At the HSE06 hybrid DFT level, BaCaInSbO₆ [P2₁] shows a volume of 13.4 Å³/atom.
At the r2SCAN+rVV10 level, RuSi₂Se₂ [P2₁/c] shows a volume of 17.9 Å³/atom.
At the r2SCAN meta-GGA level, YNi₄Zn₈ [I4/mmm] shows a volume of 13.7 Å³/atom.
According to HSE06+D3, YIrSeS₂ [Pnma] has a volume of 18.1 Å³/atom.
At the r2SCAN+rVV10 level, Ga2GeTe [P-4m2] shows a volume of 26.1 Å³/atom.
According to r2SCAN+rVV10, SbAsTe₂S [P3m1] has a volume of 27.9 Å³/atom.
According to DFT (PBEsol), Ca5Sm2Rh [Cmcm] has a volume of 36.0 Å³/atom.
At the r2SCAN meta-GGA level, NiBeAl₃ [Cmcm] shows a volume of 13.5 Å³/atom.